First-principles data

[MACE-MPA-0 (machine-learned potential)] tetragonal ZrTi3NbN5 (I4mm): frequency of the lowest Γ-point optical mode (negative values denote imaginary frequencies) = 92.43 cm-1